Simulation summary

reaction Cu(cod)* → Cu(cyclo[CH2CH2CHCHCH2CHCHCH])* + H* on Al/Cu-terminated θ-CuAl2(101), cod: 1,5-cyclooctadiene / RPBE//rev-vdW-DF2 (remark: this method puts whole depositions too far uphill) / reaction energy E_rxn, non-interacting separate adsorbates: 0.27 eV